{"compound": "clean (100) surface of silicon with p(2×2) ordering of buckled dimers", "system": "In atom (bonded to 2 Si of the surface) of reacted InCl3 (split into In (on Si) and 3 × Cl (on Si)), adsorbed at an areal density of 0.85/nm²", "method": "r2SCAN ΔSCF on r2SCAN+rVV10 geometries", "remark": "not checked against measurements; other products may be lower", "initial-state part of the In 3d5/2 shift (relative to In bonded to 3 Cl in gaseous InCl3) [eV]": -0.67}